Computed values

PET-MAD (a learned potential) gives a (20-23) grain boundary in Ru with its tight atom taken out a segregation energy normalized by the number of defects of -1.99 eV, a grain boundary excess energy of 1.67 J/m^2 and an excess volume per unit grain boundary area of 0.253 Å. r²SCAN (VASP, relaxed) gives antimony incorporated in the film on the silicon site surrounded by 4 titanium and 2 silicon atoms (site 10) in sample 18 of silicon contacted with amorphous Ti₀.₅₀Si₀.₅₀ a segregation energy relative to the bulk of -0.605 eV, a shift in the Schottky barrier for electrons of -0.0688 eV and a change in volume relative to the undoped structure of 3.35 Å3. HSE06 (our DFT code) predicts that the O/Rh(111) adsorption system has an energy of adsorption of oxygen at 1/4 ML surface coverage of -1.65 eV and a work function change at 1/4 ML of 1.06 eV. PET-MAD (a learned potential) gives a Σ7(123) grain boundary in W with F in hole 1 a segregation energy normalized by the number of defects of -3.98 eV and an excess volume per unit grain boundary area of 0.651 Å. PET-MAD (a learned potential) predicts that silicon moving by the Si(0)-Si(3+)-O route at the boundary of SiO₂ with (001)-oriented silicon (entry 5 of model A, Si-Si length 2.33 Å, Si-O-Si angle 131 deg) has a formation energy E_f relative to the atom in bulk crystalline Si of 3.60 eV and a diffusion barrier of 1.40 eV. r²SCAN (VASP) predicts that oxygen adsorbed on a single atomic layer of nickel on copper (111) subjected to +6% strain has an energy of adsorption of oxygen at 1/4 ML surface coverage of -3.06 eV, an adsorption energy of oxygen on increasing the coverage from 1/4 to 1/2 ML of -2.61 eV, a work function change at 1/4 ML of 0.45 eV and a perpendicular O vibrational frequency at 1/4 ML of 355 cm-1. r²SCAN (VASP, on a learned potential's structure) predicts that B diffusion via the O–Si⁴⁺–O path at the SiO₂/Si(111) interface (model A, around site 5, ∠Si–O–Si = 124° and 117°) has a formation energy E_f relative to the atom in bulk crystalline Si of 2.65 eV and a final-state energy relative to the initial state of the hop of 0.361 eV. PET-MAD (a learned potential) gives an O adlayer on a monolayer V film atop Ru on the Os(0001) substrate an energy of adsorption of oxygen at 1/4 ML surface coverage of -6.71 eV, an adsorption energy of oxygen on increasing the coverage from 1/4 to 1/2 ML of -6.17 eV, an adsorption energy of oxygen on increasing the coverage from 1/2 to 1 ML of -5.35 eV and a perpendicular O vibrational frequency at 1/4 ML of 520 cm-1. PET-MAD (a learned potential, unrelaxed) predicts that boron incorporated in the film on the silicon site surrounded by 5 titanium and 3 silicon atoms (site 11) in sample 4 of silicon contacted with amorphous Ti₀.₃₃Si₀.₆₇ has a segregation energy relative to the bulk of -0.938 eV. HSE06 (CP2K, on a learned potential's structure, mesh: 2) predicts that Si diffusion via Si⁰-C-O (C on the Si⁺ site) in SiO₂/Si(110) interface model G (entry 55, d(Si-Si) = 2.34 Å, ∠Si-O-Si = 150°) at strain ε = +1.0% has a formation energy E_f relative to the atom in bulk crystalline Si of 2.81 eV and a final-state energy relative to the initial state of the hop of -2.61 eV. DFT-HSE06 gives arsenic diffusion via the Si²⁺–O–Si⁴⁺ bridge (across site 21, ∠Si–O–Si = 148°) in Si(001)/SiO₂ interface model A a formation energy E_f relative to the atom in bulk crystalline Si of 3.00 eV, a final-state energy relative to the initial state of the hop of 0.469 eV and a diffusion barrier of 1.06 eV. DFT-r2SCAN predicts that a Σ13(320) grain boundary in Mo with B in hole 1 has a segregation energy normalized by the number of defects of -3.32 eV, a grain boundary excess energy of 0.466 J/m^2 and an excess volume per unit grain boundary area of 0.337 Å. r²SCAN (VASP, relaxed) gives the Sb-doped a-Ti₀.₅₀(Si,Ge)0.50/Si₀.₅Ge₀.₅ contact (wide-cell sample 6, dopant on Ge site 5 in plane 4, with 3 Ge and 1 Si neighbors) a segregation energy relative to the bulk of -0.663 eV, a shift in the Schottky barrier for electrons of -0.441 eV and a change in volume relative to the undoped structure of 7.76 Å3. PET-MAD (a learned potential) gives the carbon diffusion step along an O-Si⁴⁺-O unit in the amorphous SiO₂ network (structure B, around site 27, 128° and 129° Si-O-Si bridges) a final-state energy relative to the initial state of the hop of 1.26 eV and a diffusion barrier of 1.93 eV. PET-MAD (a learned potential) predicts that N diffusion via the O–Si⁴⁺–O path around site 29 (∠Si–O–Si = 143° and 157°) in Si(110)/SiO₂ interface model A at a strain of -1.2% has a formation energy E_f relative to the atom in bulk crystalline Si of 3.11 eV and a final-state energy relative to the initial state of the hop of 0.636 eV. PET-MAD (a learned potential) gives Pb migration along the Si⁰–Si³⁺–O path at the Si(110)/SiO₂ interface (model A, entry 8, Si–Si = 2.34 Å, Si–O–Si = 134°) a formation energy E_f relative to the atom in bulk crystalline Si of 3.74 eV and a final-state energy relative to the initial state of the hop of -1.92 eV. B3LYP-D4 (Psi4) predicts that the combined attack of HF and CH₃OH on H₂FSi–OCH₃ has an E_a of -0.303 eV and a net energy change on reaction of -0.292 eV. PET-MAD (a learned potential) predicts that oxygen adsorbed on a single atomic layer of molybdenum on platinum (111) subjected to +5% strain has an energy of adsorption of oxygen at 1/4 ML surface coverage of -5.86 eV, an adsorption energy of oxygen on increasing the coverage from 1/4 to 1/2 ML of -5.77 eV, an adsorption energy of oxygen on increasing the coverage from 1/2 to 1 ML of -4.90 eV and a perpendicular O vibrational frequency at 1/4 ML of 483 cm-1. PET-MAD (a learned potential) gives a Σ3(111) grain boundary in W with S for its roomy atom a segregation energy normalized by the number of defects of -3.10 eV and an excess volume per unit grain boundary area of 0.922 Å. HSE06 (VASP, on relaxed structures) gives Mg hopping along O-Si⁴⁺-O at a Si(001)/SiO2 interface, model A (around 15: Si-O-Si 140° and 139°) a formation energy E_f relative to the atom in bulk crystalline Si of -0.699 eV and a diffusion barrier of 1.15 eV. DFT-r2SCAN gives the Ru grain boundary on (101̄5) with interstitial hole 1 occupied by S a segregation energy normalized by the number of defects of -2.13 eV, a grain boundary excess energy of 0.869 J/m^2, an excess volume per unit grain boundary area of 0.542 Å and a specific GB resistivity γ of 0.6289 fΩ m². PET-MAD (a learned potential) predicts that Sb hopping along Si²⁺-Si²⁺-O at a Si(110)/SiO2 interface, model A (entry 42: Si-Si 2.34 Å, Si-O-Si 145°) at -1.2% strain has a final-state energy relative to the initial state of the hop of -0.668 eV and a diffusion barrier of 0.0555 eV. PET-MAD (a learned potential) predicts that chemisorbed oxygen on Co(0001) with +1% lattice strain has an energy of adsorption of oxygen at 1/4 ML surface coverage of -4.15 eV, an adsorption energy of oxygen on increasing the coverage from 1/4 to 1/2 ML of -3.41 eV, an adsorption energy of oxygen on increasing the coverage from 1/2 to 1 ML of -2.17 eV and a perpendicular O vibrational frequency at 1/4 ML of 543 cm-1. PET-MAD (a learned potential) gives a (11-21) grain boundary in Ru with O in hole 1 a segregation energy normalized by the number of defects of -0.647 eV and an excess volume per unit grain boundary area of 0.394 Å. PET-MAD (a learned potential) gives the Σ7 (111) Cu twist grain boundary with V_Cu at both the roomy and the tight site a segregation energy normalized by the number of defects of -0.352 eV, a grain boundary excess energy of 1.06 J/m^2 and an excess volume per unit grain boundary area of 0.462 Å. r²SCAN (VASP, relaxed) gives selenium incorporated in the film on the silicon site surrounded by 6 titanium and 2 silicon atoms (site 1) in sample 11 of silicon contacted with amorphous Ti₀.₅₀Si₀.₅₀ a segregation energy relative to the bulk of -1.62 eV, a shift in the Schottky barrier for electrons of 0.0314 eV and a change in volume relative to the undoped structure of -2.28 Å3. r²SCAN (VASP, relaxed, k points: 4) predicts that Se for Ge in plane 4 (site 1, with 4 Ge as neighbours) at a contact of amorphous Ti0.50Ge0.50 on Ge, sample 1 has a segregation energy relative to the bulk of -0.513 eV, a shift in the Schottky barrier for electrons of -0.571 eV and a change in volume relative to the undoped structure of 6.98 Å3. PET-MAD (a learned potential) predicts that Ba migration along the O–Si⁴⁺–O path in a-SiO₂ (model A, around site 5, Si–O–Si angles 119° and 156°) has a formation energy E_f relative to the atom in bulk crystalline Si of -3.92 eV and a final-state energy relative to the initial state of the hop of -3.11 eV. ωB97M-V (PySCF, def2-TZVPD) gives the insertion of AlH into H3Si-NH2 an E(separated reactants) − E(complex) of 41.56 kJ/mol, an E(TS) − E(separated reactants) for insertion of 32.61 kJ/mol and an energy of reaction of -159.56 kJ/mol. LDA (SIESTA, on a learned potential's structure, single-ζ) predicts that a Σ17(334) grain boundary in Mo with S in hole 3 has a specific GB resistivity γ of 0.7851 fΩ m². PET-MAD (a learned potential) predicts that N hopping along Sn(for Si⁰)-Si³⁺-S(for O) at a rough Si(001)/SiO2 interface (entry 19: Si-Si 2.35 Å, Si-O-Si 140°) has a formation energy E_f relative to the atom in bulk crystalline Si of -1.46 eV and a diffusion barrier of 2.06 eV. PET-MAD (a learned potential) gives the Ru grain boundary on (112̄1) with interstitial hole 2 occupied by C a segregation energy normalized by the number of defects of -0.262 eV and an excess volume per unit grain boundary area of 0.308 Å.